Calculated properties

Compound, Space group, Case, Method, Result
orthorhombic Co3Ni5B4, #38, at 8 GPa, MACE-MPA-0 (machine-learned potential), average volume per atom 8 Å³/atom
Cs2Ni3ZrF12, R-3m, -, PBE+U, largest on-site spin moment 1.840 μB